- 4H-SiC (P63mc), interstitial F next to interstitial F: HSE06 Eb for EF = Ev + Eg/2 (positive means attraction) 0.44 eV, Eb for n-type limit, EF = Ec (positive means attraction) -0.43 eV, Eb for neutral defects (positive means attraction) 3.58 eV
- Ca2CoRu3B4 (calcium cobalt ruthenium boride) (P-4m2), neutral vacant cobalt site (VCo), Co-rich growth conditions: r²SCAN E_f (unrelaxed) 2.87 eV, total moment difference (final − initial) 0.0 μB
- CaF2 (calcium fluoride) (Pnma), magnesium dopant on a calcium site (MgCa): r²SCAN with HSE06 band edges (remark: further charges may be stable) number of unpaired electrons in the +1 charge state 1, number of unpaired electrons in the 0 charge state 0.00, number of unpaired electrons in the -2 charge state 0.00
- olivine-type Mg2SiSe4, silicon self-interstitial (Si(i)), growth conditions giving the lowest defect formation energy: r²SCAN with HSE06 band edges (remark: further charges may be stable) defect formation energy ΔHD,q (q = +4, EF = EV) -0.65 eV, defect formation energy ΔHD,q (q = +3, EF = EV) 0.14 eV, defect formation energy ΔHD,q (q = +2, EF = EV) 0.44 eV, defect formation energy ΔHD,q (q = +1, EF = EV) 1.99 eV, defect formation energy ΔHD,q (q = 0, EF = EV) 3.12 eV, defect formation energy ΔHD,q (q = -1, EF = EV) 5.48 eV
- CuGa2AsTe2 (0 0 1) surface (I-4m2), top layer a half-occupied layer of Cu, then Te: r²SCAN+rVV10 direction-averaged surface stress (tensile positive) -0.1 N/m
- alumotantite (AlTaO4), (1 1 0) face, top layer O, then Al: r²SCAN calculated surface bandgap Eg 3.79 eV
- Ba3Sr3As2P4 (P-62m), (11-20) surface, ending in half a plane of Sr over 2 Sr, from the bulk band edges: HSE06 VBM depth below vacuum 2.55 eV
- Cs2HfF6 (cesium hafnium fluoride) (P-3m1), barium dopant on a cesium site (BaCs): r²SCAN with HSE06 band edges (remark: further charges may be stable) 0–0 transition energy for hole capture starting from charge state 0 7.48 eV, lattice reorganization energy λ (h⁺ capture, initial q = 0) 1.68 eV, mean phonon energy Eph for capture of a hole by the 0 charge state 46 meV, Huang–Rhys factor S (lower bound, hole capture, q = 0) 36.7, classical NMP hole-capture barrier (initial charge state 0) 4.99 eV, photoluminescence peak energy for radiative recombination of a valence-band hole with the defect in charge state 0 5.80 eV
- Cu2SnTe2 (copper tin telluride) (C2/c): r²SCAN+rVV10 χ (monolayer) 3.68 eV, out-of-plane distance between a layer's outermost nuclei 3.41 angstrom, center-to-center distance between adjacent layers in the bulk 6.51 angstrom, shortest interatomic distance between layers 3.42 angstrom
- Ga4TiO8 (gallium titanium oxide) (C2/m), (7 1 -1) face, top layer Ga4TiO8, then Ga4TiO8, from the bulk band edges: HSE06 EA 4.45 eV
- Gd7RuI12 (gadolinium ruthenium iodide) (R-3), neutral vacant ruthenium site (VRu), Ru-rich growth conditions: r²SCAN+rVV10 E_f (unrelaxed) 1.83 eV, total moment difference (final − initial) 3.9 μB
- C15 NbCr2 (Fd-3m), (111) surface, ending in 3 Cr over Nb and, on the other side, ending in Nb over Cr: r²SCAN surface energy γ̄ (mean of top and bottom surfaces) 3.46 J m⁻², directionally averaged mean tensile surface stress f 2.5 N/m
- Ba2GeAs2 (P21/c), sulfur dopant on an arsenic site (SAs), atomic position 4e: 0.24, 0.6, 0.66: DD-RSH-CAM (remark: further charges may be stable) (−/+) thermodynamic transition level above the valence band edge 0.80 eV, (−/+) thermodynamic transition level below the conduction band edge 0.20 eV
- Mn2AlC (P63/mmc), (10-11) surface, ending in Mn over C: r²SCAN work function 4.25 eV
- Na2Sb4O7 (C2/c), interstitial H, in the growth that favours it most: r²SCAN with HSE06 band edges (remark: further charges may be stable) E_form (EF at midgap) 1.05 eV
- Li4Ca(BO3)2 (Pnnm), sodium dopant on a calcium site (NaCa): r²SCAN with HSE06 band edges (remark: further charges may be stable) emission linewidth at 300 K for electron capture by the 0 charge state 0.89 eV